Simulation summary

Compound & Symmetry & Functional & Remark & E$_{form}$ [eV per atom] \\
\hline
Ru$_3$Rh$_2$Pt & P3m1, trigonal & r2SCAN & - & 0.04 \\
Pd$_2$InMg & Fm-3m, cubic & r2SCAN & - & -0.70 \\
WNb & Fd-3m & PBEsol & - & -0.07 \\
Cs$_3$ScF$_6$ & I4/m, tetragonal & r²SCAN+SOC & - & -3.56 \\
Ti6Nb3Ni2Pd & Cmmm & MACE-MPA-0 (machine-learned potential) & - & -0.23 \\
IrAu$_3$ & I4/mmm, tetragonal & LDA+SOC & doubtful: it includes the strain energy of another functional's geometry & 0.33 \\
Ag$_2$P$_2$O$_7$ & C2/m, monoclinic & MACE-MPA-0 (machine-learned potential) & - & -1.57 \\
ordered In$_{0.4}$Ga$_{0.6}$P & R3m, rhombohedral & HSE06 & - & -0.41 \\